Task: estimate the GGA-PBEsol result for a neutral Mg vacancy defect (next to 6 Mg, 4 Pt and 2 Zr) in Pt2ZrMg3 (Pmc21) (simulation box of 24 atoms).
Answer: density of states within about 0.4 eV of the Fermi level 0.541 states/eV per atom

Q: What does optB88-vdW give for SnGa2ZnSr (Imm2)?
A: The density of states within about 0.4 eV of the Fermi level is 0.240 states/eV per atom.

Task: estimate the rev-vdW-DF2 result for a neutral Al antisite on the Pd site (next to 4 Pd and 8 Pt) in AlPd3Pt4 (I4/mmm) (simulation box of 32 atoms).
Answer: density of states within about 0.4 eV of the Fermi level 0.840 states/eV per atom

Q: What does r2SCAN+D4 give for GaZnAg6 (P4/mmm)?
A: The density of states within about 0.4 eV of the Fermi level is 0.278 states/eV per atom.

Task: estimate the r²SCAN result for N substituting for S (site 2 of 2) in Ca2Y3S6 (C2/m) (1 in 18).
Answer: density of states within about 0.4 eV of the Fermi level 0.193 states/eV per atom

Q: What does r²SCAN give for P incorporated on the N sublattice (next to 3 Ti and 3 Zr) in V2TiZrN4 (R-3m) (12.5% P substitution)?
A: The density of states within about 0.4 eV of the Fermi level is 0.614 states/eV per atom.

Q: What does r2SCAN+rVV10 give for Al3Cu2Co2 (Cm) (remark: doubtful: the run may have ended in a false, metastable or unconverged electronic or spin state)?
A: The density of states within about 0.4 eV of the Fermi level is 0.383 states/eV per atom, the spin polarisation near the Fermi level is -32.98 % and the largest spin moment on one atom is 1.604 μB.

Q: What does r²SCAN give for In incorporated on the Sc sublattice (site 2 of 2) in Sc6SiSe3S2 (C2/m) (on 1 of 18 sublattice sites)?
A: The density of states within about 0.4 eV of the Fermi level is 0.442 states/eV per atom.

Task: estimate the HSE12s result for Ti incorporated on the Zr sublattice (13-fold site) in FeZr6Sb2 (P-62m) (8.33% Ti substitution) (remark: doubtful: the cells may differ in a second way, such as a distortion that only some of them made, so their differences needn't come from the stated change).
Answer: density of states within about 0.4 eV of the Fermi level 0.573 states/eV per atom

Q: What does r²SCAN give for a neutral Zr vacancy (site 2 of 2) in ScHfZr6 (P-6m2) (24-atom cell)?
A: The density of states within about 0.4 eV of the Fermi level is 1.009 states/eV per atom.

Q: What does AM05 give for a neutral N vacancy defect in ZrHfN2 (P-6m2) (simulation box of 48 atoms)?
A: The density of states within about 0.4 eV of the Fermi level is 0.281 states/eV per atom.

Task: estimate the BEEF-vdW result for a neutral Ga antisite on the Pt site in GaPtMg2O6 (R3) (simulation box of 40 atoms) (remark: doubtful: the average over energy may be far from the value at the Fermi level itself, and can even change the other way).
Answer: density of states within about 0.4 eV of the Fermi level 0.464 states/eV per atom